Calculated properties

According to PBEsol, HfMnCoSn in F-43m has a formation energy of -0.26 eV per atom.

At the evGW0@r2SCAN level, C<sub>51</sub>H<sub>33</sub>Cl<sub>3</sub>O<sub>4</sub>S<sub>4</sub> in P1 (at 2 GPa) shows a computed smallest direct gap of 4.828 eV.

According to r2SCAN, U2TlSe6 in Immm has a density of states within about 0.2 eV of the Fermi level of 0.229 states/eV per atom, a spin polarisation near the Fermi level of 62.44 % and a largest spin moment on one atom of 2.018 μB.

According to r2SCAN, Zr<sub>6</sub>CuSn in Pm-3 has a volume of 21.2 Å³ per atom.

According to PBEsol, bismuth indate in Pcca has a formation energy of -1.42 eV per atom.

According to r2SCAN, SrLi<sub>2</sub>SiTe<sub>4</sub> in P-42<sub>1</sub>m has a formation energy of -0.71 eV per atom.

According to N12, Sr<sub>3</sub>Sc<sub>2</sub>Cu<sub>2</sub>O<sub>5</sub>Se<sub>2</sub> in I4/mmm (remark: doubtful: it includes the strain energy of another functional's geometry) has a formation energy of -2.32 eV per atom.

According to r2SCAN, TiV<sub>2</sub>CrN<sub>4</sub> in Cmmm has a density of states within about 0.2 eV of the Fermi level of 0.612 states/eV per atom, a spin polarisation near the Fermi level of 45.34 % and a largest spin moment on one atom of 2.734 μB.

According to PBEsol, Fe<sub>5</sub>Co<sub>3</sub> in I4/mmm has a volume of 11.0 Å³ per atom.

At the mBEEF level, Mn<sub>2</sub>Pd<sub>3</sub>Al in P4mm shows a density of states within about 0.2 eV of the Fermi level of 0.484 states/eV per atom, a spin polarisation near the Fermi level of -42.54 % and a largest spin moment on one atom of 4.103 μB.

At the PET-OMat-S (machine-learned potential) level, CaLaMn<sub>4</sub>Ge<sub>4</sub> in P4/mmm shows a shear modulus (Hill average) of 50.54 GPa, a Young's modulus (Hill average) of 127.5 GPa, an elastic constant C11 of 137.7 GPa, an elastic constant C12 of 63.10 GPa, an elastic constant C13 of 67.27 GPa and an elastic constant C33 of 129.8 GPa.

At the PBEsol level, CaFe<sub>3</sub>O<sub>4</sub> in Pm-3m (120° magnetic order) shows a mean distance to the nearest neighbour of 2.188 Å.

At the r2SCAN-L level, Ca2Hg3Cu2 in C2/m shows a density of states within about 0.2 eV of the Fermi level of 0.455 states/eV per atom.

According to rev-vdW-DF2, Pb<sub>5</sub>Te<sub>2</sub>I<sub>6</sub> in C2/m has a hole mass (harmonic mean over directions) of 1.224 m_e.

At the SevenNet-0 (machine-learned potential) level, Hf<sub>3</sub>Ru<sub>4</sub>Zn in R-3m (+1% biaxial strain parallel to (0001)) shows a volume of 16.4 Å³ per atom.

At the HSE06+D3 level, C14H12Cl6Si2 in P-1 (+1% biaxial strain in the (001) plane) shows a lattice constant a of 6.504 Å, a lattice constant b of 8.708 Å, a lattice constant c of 9.461 Å, a density of 1.589 g/cm³, a mean distance to the nearest neighbour of 1.318 Å and a shortest distance from C to its first shell of neighbours of 1.082 Å.